DFT results

Mg3MoO6 (space group R-3) | r²SCAN+U | magnetic moment: 0.00 μB per atom
barium cobalt nitride Ba3CoN3 (space group P6_3/m) | DFT-r2SCAN | shear modulus: 19 GPa | Young's modulus: 48 GPa
yttrium silicide YSi3 (space group I4/mmm), interstitial O | DFT-r2SCAN | binding energy of one added O atom: 3.57 eV | volume that one added O atom takes up: 10.7 Å³ | change of the cell's net moment with one O atom added: 0.00 μB
potassium niobium oxide KNb3O8 (space group P2_1/m) | DFT-r2SCAN | calculated least direct gap: 3.80 eV
CdGaSbTe (space group I2_12_12_1) | r²SCAN+rVV10 | calculated band gap: 0.71 eV
silver vanadium oxide Ag3V4O12 (space group P2/c) | DFT-HSE06 | calculated least direct gap: 1.37 eV
GeSb2Se4 (space group R-3m) | G0W0 with spin-orbit coupling | calculated band gap: 0.42 eV
NbRu (space group P4/mmm) | DFT-r2SCAN | shear modulus: 59 GPa | Young's modulus: 164 GPa
hafnium gallium nitride Hf4GaN2 (space group Cmcm), (130) face | DFT-PBEsol | surface energy: 1.85 J/m²
potassium uranium oxide K2UO4 (space group I4/mmm), (001) face, slab: large | the study of adsorption in HSE06 (starting from r²SCAN's structures) | adsorption energy of CO by HSE06: -0.08 eV
titanium niobium gallium carbide Ti2Nb2GaC3 (space group P6_3/mmc), (10-10) face | DFT-r2SCAN | surface energy: 1.91 J/m²
AgInTeSe (space group I2_12_12_1) | HSEsol | calculated band gap: 0.89 eV